Calculated properties

Within DFT (PBEsol), TiP-type HfP in P63/mmc is found to have a density of states within about 0.2 eV of the Fermi energy of 0.242 states/eV per atom.
Au5FBr4 in I4/mmm was studied in AM05, where its density of states within about 0.2 eV of the Fermi energy equals 0.347 states/eV per atom.
Zr₂WTiSi₄ in Pm (uniaxial strain ε = -1.6% along [100]) was studied in DFT-LDA, where its density of states within about 0.2 eV of the Fermi energy equals 0.545 states/eV per atom, its strain energy E_s equals 3.859 meV per atom and its σ_uniaxial (tensile > 0) equals -4.785 GPa.
FeCo₂ in R3m ((101̄0)-plane biaxial strain: -1.5%) was studied in DFT (PBEsol), where its density of states within about 0.2 eV of the Fermi energy equals 0.973 states/eV per atom, its spin polarization P close to the Fermi level equals -32.85 %, its highest spin moment of any atom equals 2.671 μB and its mean in-plane normal stress in the tension-positive convention equals -5.798 GPa.
Ti₂MoN₃ in P3̄m1 was studied in DFT (PBEsol), where its density of states within about 0.2 eV of the Fermi energy equals 0.511 states/eV per atom.
ThAu in Cmcm was studied in r2SCAN+SOC, where its density of states within about 0.2 eV of the Fermi energy equals 1.001 states/eV per atom and its ⟨v_F⟩ equals 3.214 10⁵ m/s.
Re2SSe3 in P3m1 was studied in DFT (PBE), where its density of states within about 0.2 eV of the Fermi energy equals 0.697 states/eV per atom.
Hf₂Ti₂VN₅ in I4mm was studied in r2SCAN meta-GGA, where its density of states within about 0.2 eV of the Fermi energy equals 0.446 states/eV per atom.
Within SCAN, europium(II) titanate in Pm3̄m (at p = 12 GPa) (remark: doubtful) is found to have a density of states within about 0.2 eV of the Fermi energy of 0.539 states/eV per atom and a spin polarization P close to the Fermi level of 72.84 %.
dicobalt phosphide in Fm3̄m (same cell size and shape as Ir₂P) was studied in optB86b-vdW (remark: doubtful), where its density of states within about 0.2 eV of the Fermi energy equals 0.831 states/eV per atom.
A sheet of MoReSe₄ was studied in DFT (PBEsol), where its density of states within about 0.2 eV of the Fermi energy equals 0.420 states/eV per atom.
InB₃N₄ in Pmm2 was studied in DFT-LDA, where its density of states within about 0.2 eV of the Fermi energy equals 0.123 states/eV per atom.